DFT results

According to r2SCAN-D4//ωB97X-D3(BJ), the gas-phase dissociative ionization e⁻ + Sn(OH)(OiPr) → Sn(OH)⁺ + OiPr + 2 e⁻ (remark: not checked against measurements) has a 0 K thermochemical threshold energy of 10.26 eV.